Calculations on WAs (space group I41md, tetragonal) (in the WP lattice) with LDA+SOC yield a density of states within about 0.2 eV of the Fermi level of 0.534 states/eV per atom and a mean Fermi velocity of 4.585 10⁵ m/s.

Calculations on AgFeO4 (space group I-4, tetragonal) (+1.6% (100) biaxial strain, out-of-plane dimension fixed) with DFT (PBEsol) yield a density of states within about 0.2 eV of the Fermi level of 0.566 states/eV per atom, a spin polarisation near the Fermi level of 81.54 %, a largest spin moment on one atom of 0.710 μB, an energy relative to the unstrained cell of 1.251 meV/atom and a mean in-plane stress, positive in tension of 0.802 GPa.

Calculations on FeSi2 (space group Fm-3m, cubic) with WC yield a density of states within about 0.2 eV of the Fermi level of 0.864 states/eV per atom and a mean Fermi velocity of 4.120 10⁵ m/s.

Calculations on Pt4Ba2GeSb3 (space group P-4m2, tetragonal) ((110)-plane biaxial strain: +0.8%) with DFT (PBEsol) (remark: doubtful) yield a density of states within about 0.2 eV of the Fermi level of 0.566 states/eV per atom.

With v2-sregTM, we obtain for PtTe2 (space group P63mc, hexagonal) a density of states within about 0.2 eV of the Fermi level of 0.339 states/eV per atom.

Calculations on CdNi2Sc (space group Fm-3m, cubic) (in the ScPd2Cd lattice) with r2SCAN+SOC yield a density of states within about 0.2 eV of the Fermi level of 0.749 states/eV per atom, a largest spin moment on one atom of 0.433 μB and a largest orbital moment on one atom, in size of 0.037 μB.

Calculations on Cu2GeTe3 (space group Imm2, orthorhombic) (+1% axial strain along [001] at fixed cross-section) with MS1 yield a density of states within about 0.2 eV of the Fermi level of 0.165 states/eV per atom.

With DFT (PBEsol), we obtain for TaNb2TiC4 (space group P2/m, monoclinic) (applied [100]–[010] shear of +3.6%) a density of states within about 0.2 eV of the Fermi level of 0.337 states/eV per atom, an energy relative to the unstrained cell of 9.386 meV/atom and a shear stress of 7.890 GPa.

Calculations on Ga2B2N3P (space group P3m1, trigonal) with r2SCAN meta-GGA yield a density of states within about 0.2 eV of the Fermi level of 0.129 states/eV per atom.

With DFT (PBEsol), we obtain for NbMo3 (space group Cmcm, orthorhombic) (remark: doubtful) a density of states within about 0.2 eV of the Fermi level of 0.469 states/eV per atom.

With optB88-vdW, we obtain for AuPt2Sr6 (space group P-31m, trigonal) ((0001)-plane biaxial strain: +2.4%) (remark: doubtful: the k-mesh, or the interpolation on it, may be too coarse) a density of states within about 0.2 eV of the Fermi level of 0.514 states/eV per atom.

Calculations on Mg2PbCuO4 (space group Pmm2, orthorhombic) (in the CdPbMg2O4 lattice) with DFT-LDA yield a density of states within about 0.2 eV of the Fermi level of 0.293 states/eV per atom and a largest spin moment on one atom of 0.000 μB.